First-principles data

compound & case & functional & remark & log10 of the forward rate constant (s⁻¹) from the ZPE-corrected barrier at 125 °C & log10 of the forward rate constant (s⁻¹) from the ZPE-corrected barrier at 400 °C & log10 k_−1 (k_−1 in s⁻¹, reverse step, ZPE-corrected) at 125 °C & log10 k_−1 (k_−1 in s⁻¹, reverse step, ZPE-corrected) at 400 °C \\
\hline
a Si dangling bond (backed by three C) near the interface of SiO2 on the polar faces of 4H-SiC & 0.8 Å into the 4H-SiC from interface 1, the Si face, (0001), of 4H-SiC against SiO2, total charge 0, reaction: Si-H + HF → Si-F + H2 & r2SCAN+rVV10 + transition-state theory with a kT/h prefactor & one path at one site in one model; not checked against measurements & -2.1 & 4.3 & -12.3 & -1.8 \\